Computed values

DFT (r2SCAN) run on tetragonal Sn₂Sc₅As in I4/mcm finished: slope of ln(magnetic moment) vs. ln(volume) = 0.99, bulk modulus under hydrostatic loading = 72.1 GPa
DFT (r2SCAN) run on orthorhombic Ir₂ZrMg₂ in Cmmm finished: plasma frequency = 4.43 eV, RMS Fermi velocity = 6.85 ×10⁵ m/s, product of resistivity and mean free path = 18.2 ×10⁻¹⁶ Ω m², minimum plasma energy ħω_p = 2.96 eV, largest principal plasma frequency = 6.23 eV, best-axis ρλ = 10.2 ×10⁻¹⁶ Ω m²